Computed values

crystal, symmetry, system, functional, remark, result
InAl3P3As(010) surface, No. 8, 9.9 Å thick layer, HSE06, -, average distance from each atom to its closest neighbor 2.377 angstrom; separation of the film's two opposite outermost atomic planes 8.526 angstrom; shortest nearest-neighbor distance 2.312 angstrom
La3Rh2CuIn3(10-10) surface, No. 189, 6.5 Å thick layer, r2SCAN, -, average distance from each atom to its closest neighbor 2.803 angstrom; separation of the film's two opposite outermost atomic planes 5.283 angstrom; shortest nearest-neighbor distance 2.697 angstrom
cubic magnesium germanide(111) surface, -, 7.4 Å thick layer, r2SCAN, -, average distance from each atom to its closest neighbor 2.714 angstrom; separation of the film's two opposite outermost atomic planes 5.134 angstrom; shortest nearest-neighbor distance 2.677 angstrom
Y5Ir4Ni(101) surface, No. 123, 9.8 Å thick layer, HSE06, doubtful: it includes the strain energy of another functional's geometry, surface energy per unit area 1.8 J/m^2
Sc2Cr2CSi2, C2/m, "(100) surface, 8.5 Å film", r2SCAN, -, density of states N(E) averaged over approximately EF ± 0.2 eV 0.528 states/eV per atom; spin polarization near the Fermi level 4.08 %; largest on-site spin moment 3.073 Bohr magnetons
Ta15Nb, Cmmm, "Mo substituting for Ta (site 2 of 7), 1 in 45", HSE06, -, density of states N(E) averaged over approximately EF ± 0.4 eV 1.057 states/eV per atom
CoPt2Ge4, No. 12, -, SevenNet-l3i5 (machine-learned potential), -, mean atomic volume 16 A^3/atom
BiIn3Te6, P21/m, "sheet, 2 layers", HSE06+D3(BJ), -, EA 4.3 eV
Ba4PbAt4, No. 12, -, HSE06, -, mean atomic volume 54 A^3/atom
MgHfIr2, No. 123, -, PBEsol, -, theoretical VBM–CBM gap 0.0 eV
AuCu3, I4/mmm, "Cd substituting for Cu (site 1 of 2), 1 in 24", HSE06, -, substitution energy 0.0 eV
Ti2Ru3Sb2, No. 160, "bismuth substitutional on antimony (Bi(Sb)) (11-fold site), 1 of 14 replaced", r2SCAN, -, substitution energy 1.1 eV